Formula & Space group & System & Method & Result \\
\hline
In$_3$GaSb$_3$As & Aem2 & - & PBEsol & volume 31.4 Å³/atom \\
Zn$_4$AgNi$_3$ & Cmmm & (010) facet, slab thickness = 12.0 Å & PBE & density of states within about 0.2 eV of the Fermi level 0.426 states/eV per atom \\
Rb$_2$ClI & P4/mmm & (110) facet, slab thickness = 14.6 Å & PBEsol & electron affinity 1.61 eV \\
TiZrSe$_3$Te & Pm & ultrathin sheet, 1L nanosheet & PBE+D3(BJ) & mean distance to the nearest neighbour 2.625 Å; height between the outermost atoms 3.509 Å; lattice constant a 3.628 Å; lattice constant b 6.374 Å \\